compound  symmetry  method  computed bandgap [eV]
rhombohedral Ca₇Si₁₆O₃₉  R3̄, no. 148  an optimally tuned hybrid  9.10
monoclinic CdCu₂P₈  P2₁/c, no. 14  HSE06  1.28
monoclinic MoHg₂O₄  P2/c, no. 13  HSE06  2.99
monoclinic ordered Hg₀.₂₅Cd₀.₅Zn₀.₂₅Sb  P2₁, no. 4  r2SCAN  0.09
monoclinic Sc₅Cu₉Se₁₂  Cm, no. 8  r2SCAN+rVV10  0.28
AuAlO2  R-3m  HSE06  1.75
orthorhombic GaHg₂AgTe₄  Pmn2₁, no. 31  HSE06+D3  0.77
triclinic HfGe₄S₆  P1̄, no. 2  HSE06  1.90